Simulation summary

compound, method, remark, top optical phonon [cm-1]
L10 PtV, HSE12s, without LO-TO splitting, 248